{"compound": "CdZnSnO4", "space_group": "Pmma, #51", "system": "-1% uniaxial strain along [001]", "method": "MACE-MPA-0 (machine-learned potential)", "average volume per atom [Å³ per atom]": 13.3}
{"compound": "CrFe5Tl2", "space_group": "I4/mmm, #139", "method": "PBEsol", "lowest zone-centre optic mode frequency (negative when imaginary) [cm-1]": 79.16}
{"compound": "Lu2Bi4O9", "space_group": "C2, #5", "system": "on the lattice of La2Bi4O9", "method": "HSE12s", "theoretical smallest direct gap [eV]": 2.650}
{"compound": "AgVO3", "space_group": "C2/m, #12", "system": "on the lattice of AgTaO3", "method": "HSE06", "energy at which optical absorption first reaches 10 per micrometre [eV]": 3.582, "reflectance at 589 nm [%]": 18.11, "index of refraction n for 589 nm light": 2.482, "589 nm extinction coefficient": 0.000, "index of refraction n for 193 nm light": 2.070, "193 nm extinction coefficient": 1.037}
{"compound": "Zn8SeS3Te4", "space_group": "C2, #5", "method": "Stillinger-Weber (force field)", "remark": "without LO-TO splitting", "top zone-centre optical mode [cm-1]": 428}
{"compound": "FeCo4Sn", "space_group": "C2/m", "method": "r2SCAN", "density of states N(E) averaged over approximately E_F ± 0.2 eV [states/eV per atom]": 0.856, "spin polarization around the Fermi energy [%]": -62.66, "maximum site-projected spin moment [μB]": 2.757}
{"compound": "SrMgPd4Sn2", "space_group": "R-3m", "method": "rSCAN", "density of states N(E) averaged over approximately E_F ± 0.2 eV [states/eV per atom]": 0.426}
{"compound": "VWIn", "space_group": "P3m1, #156", "method": "rev-vdW-DF2", "density of states N(E) averaged over approximately E_F ± 0.2 eV [states/eV per atom]": 0.304, "mean magnitude of the group velocity on the Fermi surface [10⁵ m/s]": 4.599}